DFT results

Within PBE0-D3(BJ)//ωB97X-D3(BJ), the reactant complex (RC) of the protolysis TaFI4(g) + HF(g) → TaF2I3(g) + HI(g) (S = 0) (remark: not checked against measurements) is found to have a H(298 K) − ΣH(free reactants, 298 K) of -19.7 kJ mol⁻¹.

chd* → cyclo[CH2CHCHCHCHCH]* + H* on the (110) facet of Mo precovered with 2.9 (CH3)3CN per square nanometre (1.75 nm² cell, chd: 1,3-cyclohexadiene) was studied in optB88-vdW//rev-vdW-DF2 (remark: the same calculation in rev-vdW-DF2 missed its lab check on clean surfaces' barriers; the clean surface's cell may differ in width), where its coverage-induced shift of the transition-state energy from its clean-surface value, both relative to the gas phase equals 1.33 eV.

perovskite CaTiO3 with 4 Na for Ca and 4 Nb for Ti in 8 formula units (one quasi-random cell, stress-free, space group P1, pseudocubic axes a ≤ b ≤ c) was studied in PBEsol on r²SCAN+rVV10 geometries (remark: this method missed its lab check), where its aa component of the electronic dielectric tensor equals 5.98, its bb component of the electronic dielectric tensor equals 5.88 and its c-axis electronic dielectric constant equals 5.80.

Within r²SCAN with a full core hole, an O atom (neighbours Ga at 1.89 Å (which has 5 O), Ga at 1.90 Å (4 O), Zn at 2.02 Å (4 O), Zn at 2.09 Å (4 O); 3.89 Å from the defect) at an O vacancy (charge +2; the missing O was bonded to 2 Ga and 2 Zn; nearest metals Ga at 2.1 Å, Ga at 2.3 Å, Zn at 2.4 Å, Zn at 2.7 Å and Ga at 3.6 Å) in amorphous ternary oxide containing gallium and zinc in a mole ratio of 2 to 1 (1 eV smearing, energy calibration from the experimental ZnO peak position) (remark: such values missed their lab check; a learned potential made the glass) is found to have an O K-edge absorption onset at a cross section of 0.25 Mb of 532.95 eV, a centre of gravity of the oxygen K-edge X-ray absorption spectrum over 528–548 eV of 538.77 eV, an energy of the 1st of 3 peaks in the oxygen K-edge X-ray absorption spectrum of 534.6 eV, an energy of the 2nd of 3 peaks in the O K-edge XANES of 536.7 eV and an energy position of peak 3 of 3 in the O K-edge absorption spectrum of 539.4 eV.